{"formula": "amorphous 34.2Ta2O5-65.8TiO2 (mol%)", "xc": "r2SCAN with HSE06's shift", "remark": "a learned potential made the glass", "calculated band gap energy by the Tauc method [eV]": 4.19, "real part of the refractive index at 633 nm": 2.244}
{"formula": "amorphous Al0.59Zr0.26Hf0.1Si0.05O0.749N0.638", "xc": "r2SCAN with HSE06's shift", "remark": "a learned potential made the glass", "calculated band gap energy by the Tauc method [eV]": 3.64, "real part of the refractive index at 633 nm": 2.153}
{"formula": "amorphous 33.3Ta2O5-57.3SiO2-9.3TiO2 (mol%)", "xc": "r2SCAN with HSE06's shift", "remark": "a learned potential made the glass", "calculated band gap energy by the Tauc method [eV]": 4.78, "real part of the refractive index at 633 nm": 1.850}
{"formula": "amorphous Sb50Ga12Te38", "xc": "r2SCAN with HSE06's shift", "remark": "a learned potential made the glass; this method failed a lab check: Tauc gap, between like materials", "calculated band gap energy by the Tauc method [eV]": 0.365}
{"formula": "amorphous 75TiO2-25Bi2O3 (mol%)", "xc": "r2SCAN with HSE06's shift", "remark": "a learned potential made the glass", "calculated band gap energy by the Tauc method [eV]": 3.75, "real part of the refractive index at 633 nm": 2.407}
{"formula": "amorphous Ba0.36Zr0.33Hf0.31O0.998N0.428", "xc": "r2SCAN with HSE06's shift", "remark": "a learned potential made the glass", "calculated band gap energy by the Tauc method [eV]": 3.41, "real part of the refractive index at 633 nm": 2.172}
{"formula": "amorphous Si0.62Ba0.38O0.879N0.494", "xc": "r2SCAN with HSE06's shift", "remark": "a learned potential made the glass", "calculated band gap energy by the Tauc method [eV]": 4.52, "real part of the refractive index at 633 nm": 1.800}
{"formula": "amorphous Si0.48Al0.37Zr0.15O1.044N0.514", "xc": "r2SCAN with HSE06's shift", "remark": "a learned potential made the glass", "calculated band gap energy by the Tauc method [eV]": 4.17, "real part of the refractive index at 633 nm": 1.839}